Compound, Space group, System, Functional, Result
CaIrO3-type NaZnF3, -, -, PBEsol, a-axis lattice constant 3.043 Å; cell parameter along the b axis 10.10 Å; c-axis lattice parameter 7.433 Å; crystal density 4.224 g/cm3; avg. NN distance r_NN 2.085 Å; average distance from Zn to its 6 nearest neighbors 2.042 Å
Pb2HfZrO6, Amm2, 1 + 1 superlattice, LAK, CBM effective mass 0.35 m₀
tetragonal Zr4CoIr, I422, -, PET-OMat-S (machine-learned potential), incompressibility 132 GPa
monoclinic Sr2AlInSn3, Cm, 1:1 superlattice, r2SCAN, average distance from In to its 9 nearest neighbors 3.329 Å; average distance from Al to its 9 nearest neighbors 3.199 Å
orthorhombic MoAs2, Cmc21, -, r2SCAN, density of states within about 0.4 eV of the Fermi energy 0.230 states/eV per atom
TiPdNiAl, F-43m, -, PBEsol, ΔH_f -0.67 eV atom⁻¹
cubic Ca2SiGeO6, Fm-3m, 1:1 superlattice, SCAN, CBM effective mass 0.31 m₀
orthorhombic MgAsP, I212121, 1:1 superlattice, HSEsol, volume 22.2 A^3/atom